| compound | symmetry | theory | absorption of a small sphere in water (400 to 700 nm) [μm²/μm³] | absorption of a small sphere in water (700 to 1350 nm) [μm²/μm³] |
|---|---|---|---|---|
| monoclinic CuPdHf4P2 | No. 6 | r2SCAN meta-GGA | 14 | 7.0 |
| orthorhombic CdBe2Zr2 | No. 65 | r2SCAN meta-GGA | 17 | 6.0 |
| cubic SnRu2Sc | No. 225 | r2SCAN meta-GGA | 11 | 7.8 |
| Y2Au4Zn3 | Cmce | r2SCAN meta-GGA | 22 | 4.2 |
| tetragonal CuPdZrSi2 | No. 119 | r2SCAN meta-GGA | 14 | 6.5 |
| rhombohedral Sn4Mg3 | No. 166 | r2SCAN meta-GGA | 20 | 0.64 |
| monoclinic SnCuBaAs2 | No. 12 | r2SCAN+rVV10 | 10 | 6.5 |
| tetragonal Ir6WTa | No. 123 | r2SCAN meta-GGA | 6.2 | 2.9 |
| Y3Rh9Sn3As2 | P-62m | r2SCAN meta-GGA | 15 | 4.5 |
| tetragonal Ga4Pt3Sr | No. 123 | r2SCAN meta-GGA | 26 | 3.4 |
| rhombohedral Rh8YLa3 | No. 160 | r2SCAN meta-GGA | 13 | 3.1 |
| orthorhombic Co2N | No. 65 | r2SCAN meta-GGA | 13 | 3.2 |
| CaLaRu2Sn2 | P4mm | r2SCAN meta-GGA | 17 | 4.5 |
| cubic GaZnIrNi | No. 216 | r2SCAN meta-GGA | 19 | 6.5 |
| rhombohedral ZnCu3Si | No. 166 | r2SCAN meta-GGA | 16 | 2.4 |
| rhombohedral Mn3VZr2 | No. 166 | r2SCAN meta-GGA | 13 | 4.9 |
| Ni2PdTe6 | P-31m | r2SCAN+rVV10 | 20 | 3.5 |
| tetragonal RhSrN | No. 131 | r2SCAN meta-GGA | 28 | 6.5 |
| ZrTiSn | P4/nmm | r2SCAN meta-GGA | 15 | 5.1 |
| rhombohedral CuPd4LaSb2 | No. 166 | r2SCAN meta-GGA | 23 | 6.0 |
| tetragonal Rh5MgY2B2 | No. 127 | r2SCAN meta-GGA | 17 | 6.5 |
| tetragonal ordered Ag3In0.5Al0.5 | No. 123 | r2SCAN meta-GGA | 22 | 2.2 |
| monoclinic In2Pd8Hf | No. 12 | r2SCAN meta-GGA | 15 | 5.4 |
| PtRhSe4 | P2/m | r2SCAN+rVV10 | 13 | 5.7 |